DFT results

[PBEsol on HSE06 geometries] zinc oxide, missing Zn atom (VZn), charge -1, spin 1/2, about Cs symmetry, nucleus: Zn with 4 O at 1.92 to 2.01 Å, 2.01 Å from the atom with the most spin (remark: the isotropic part lacks core polarization): ⁶⁷Zn Fermi contact parameter a = -12.3 MHz, ⁶⁷Zn anisotropic hyperfine constant b (A∥ = a + 2b) = 2.49 MHz
[HSE06 hybrid DFT] InGaZnO4 (space group P2/m), Sn on Ga's site next to a vacancy of Zn, Ga and Zn ordered in rows, charge 0, spin 1/2, about C1 symmetry, nucleus: Zn with 4 O at 1.96 to 2.01 Å, 4.4 Å from the atom with the most spin (remark: this charge is never the stable one; the isotropic part lacks core polarization): ⁶⁷Zn Fermi contact parameter a = -2.47 MHz, ⁶⁷Zn anisotropic hyperfine constant b (A∥ = a + 2b) = 0.37 MHz